* YbCrMnBi<sub>2</sub> [#156], +3% biaxial (0001) strain at constant perpendicular cell length: PET-OMat-S (machine-learned potential) (remark: doubtful: it relaxed to a cell whose proportions differ from the given one's by over 8%) strain energy E<sub>s</sub> 14.55 meV/atom, mean in-plane normal stress in the tension-positive convention 2.794 GPa
* Al<sub>2</sub>NP [#156], +2.4% biaxial (10-10) strain at constant perpendicular cell length: PET-MAD-S 1.6 (machine-learned potential) strain energy E<sub>s</sub> 15.85 meV/atom, mean in-plane normal stress in the tension-positive convention 6.695 GPa
* MgBi<sub>2</sub>TiO<sub>6</sub> [#148], +1.5% biaxial (0001) strain at constant perpendicular cell length: SevenNet-0 (machine-learned potential) strain energy E<sub>s</sub> 4.395 meV/atom, mean in-plane normal stress in the tension-positive convention 3.503 GPa
* NiCu5 [C2/m], -1% biaxial strain in the (001) plane: PET-OMAD-S (machine-learned potential) strain energy E<sub>s</sub> 2.231 meV/atom, mean in-plane normal stress in the tension-positive convention -3.302 GPa
* ordered Hf<sub>0.5</sub>Zr<sub>0.5</sub>O<sub>2</sub> [#88], uniaxial strain ∥ [001]: -2.4%: GGA-PBEsol strain energy E<sub>s</sub> 6.973 meV/atom, stress along the uniaxial loading direction (positive for tension) -8.389 GPa
* Y2Sc3AlN6 [P3m1], +0.5% biaxial strain in the (0001) plane: PET-OMat-S (machine-learned potential) strain energy E<sub>s</sub> 0.801 meV/atom, mean in-plane normal stress in the tension-positive convention 2.100 GPa
* Cd5ZnS6 [R3], -3% biaxial strain in the (0001) plane, other dimensions held: MACE-MPA-0 (machine-learned potential) strain energy E<sub>s</sub> 18.35 meV/atom, mean in-plane normal stress in the tension-positive convention -4.160 GPa
* Sc<sub>5</sub>InN<sub>6</sub> [#12], ε<sub>biax</sub> = +1% in the (100) plane: WC strain energy E<sub>s</sub> 3.190 meV/atom, mean in-plane normal stress in the tension-positive convention 4.389 GPa
* wurtzite GaAs, +1.5% strain along [0001], no Poisson relaxation: GFN1-xTB (tight binding) strain energy E<sub>s</sub> 1.955 meV/atom, stress along the uniaxial loading direction (positive for tension) 1.710 GPa
* Hf5N5O2 [C2/m], -0.8% biaxial strain in the (001) plane: PET-OMat-S (machine-learned potential) strain energy E<sub>s</sub> 2.509 meV/atom, mean in-plane normal stress in the tension-positive convention -4.327 GPa
* ordered Hf<sub>0.5</sub>Zr<sub>0.5</sub>N [#129], ε<sub>biax</sub> = -2% in the (001) plane: GGA-PBE (remark: doubtful) strain energy E<sub>s</sub> 19.96 meV/atom
* ordered SrHf<sub>0.5</sub>Ti<sub>0.5</sub>O<sub>3</sub> [#38], shear strain of +1.2% between the [001] and [100] directions: GGA-PBE strain energy E<sub>s</sub> 0.469 meV/atom, σ<sub>shear</sub> 0.937 GPa
* GeSe, two-dimensional structure, uniaxially strained by +1.2% along a shortest lattice vector: GGA-PBEsol strain energy E<sub>s</sub> 0.668 meV/atom, uniaxial membrane stress (negative in compression) 0.524 N/m
* CuCoPtNi [#47], ε<sub>biax</sub> = +1.5% in the (100) plane: r2SCAN meta-GGA (remark: doubtful: it includes the strain energy of another functional's geometry) strain energy E<sub>s</sub> -16.43 meV/atom
* HfO2 [Pca21], +2.4% biaxial strain in the (010) plane: GGA-PBEsol strain energy E<sub>s</sub> 14.97 meV/atom, mean in-plane normal stress in the tension-positive convention 8.920 GPa
* ordered Ge<sub>0.25</sub>Si<sub>0.75</sub> [#8], +1.5% strain along [100], no Poisson relaxation: MACE-MPA-0 (machine-learned potential) strain energy E<sub>s</sub> 2.190 meV/atom, stress along the uniaxial loading direction (positive for tension) 2.188 GPa
* TiTaAlC [P-3m1], +3% biaxial strain in the (0001) plane, other dimensions held: PET-OMat-S (machine-learned potential) strain energy E<sub>s</sub> 28.34 meV/atom, mean in-plane normal stress in the tension-positive convention 9.924 GPa
* HfZrS2Se2 [P-3m1], +2% biaxial strain in the (0001) plane, other dimensions held: PET-OMAD-S+D3(BJ) (machine-learned potential) strain energy E<sub>s</sub> 7.654 meV/atom, mean in-plane normal stress in the tension-positive convention 2.767 GPa
* ordered In<sub>0.5</sub>Al<sub>0.5</sub>N [#122], ε<sub>biax</sub> = +1.2% in the (001) plane: MACE-MPA-0+D3(BJ) (machine-learned potential) strain energy E<sub>s</sub> 1.881 meV/atom, mean in-plane normal stress in the tension-positive convention 1.940 GPa
* TiVO<sub>4</sub> [#7], shear strain of +1.12% between the [001] and [010] directions: PET-OMat-S (machine-learned potential) strain energy E<sub>s</sub> 0.603 meV/atom, σ<sub>shear</sub> 1.493 GPa
* FePI [#31], +2% strain along [010], no Poisson relaxation: r2SCAN meta-GGA strain energy E<sub>s</sub> 2.324 meV/atom, stress along the uniaxial loading direction (positive for tension) 2.033 GPa
* Sc<sub>12</sub>MnCoTe<sub>4</sub> [#189], ε<sub>biax</sub> = +2.25% in the (0001) plane: MACE-MPA-0 (machine-learned potential) strain energy E<sub>s</sub> 6.852 meV/atom, mean in-plane normal stress in the tension-positive convention 2.194 GPa
* ordered Sn<sub>0.25</sub>Ge<sub>0.75</sub>Te [#12], uniaxial strain ∥ [001]: +0.8%: PET-MAD-S 1.6 (machine-learned potential) strain energy E<sub>s</sub> 0.295 meV/atom, stress along the uniaxial loading direction (positive for tension) 0.413 GPa
* SnGa<sub>2</sub>O<sub>4</sub> [#40], shear strain of +6.75% between the [001] and [100] directions: DFT-LDA strain energy E<sub>s</sub> 7.643 meV/atom, σ<sub>shear</sub> 2.520 GPa